First-principles data

WTl2O6 [P321, trigonal], element: O | r2SCAN+U | O vacancy formation energy E_vac at the surface 0.03 eV
Gd2Th2UO10 [Immm] | r2SCAN meta-GGA | O vacancy formation energy E_vac at the surface 2.76 eV
orthorhombic FeLaO3 | r2SCAN+U | O vacancy formation energy E_vac at the surface 3.41 eV
CaFeO4 [I41/amd], element: O | r2SCAN+U | O vacancy formation energy E_vac at the surface 0.38 eV
β′-MoO3 [P2_1/c, monoclinic], element: O, u: Mo 4 | r2SCAN+U with 4 eV on Mo | O vacancy formation energy E_vac at the surface 2.29 eV
MoAg4O5 [I-4, tetragonal], element: O | r2SCAN+U | O vacancy formation energy E_vac at the surface 0.56 eV
BiScO4 [P2/c], element: O | r2SCAN meta-GGA | O vacancy formation energy E_vac at the surface -0.07 eV
NiSr4O6 [R-3c, rhombohedral], element: O, face: (1 1 0) | r2SCAN meta-GGA | O vacancy formation energy E_vac at the surface 1.82 eV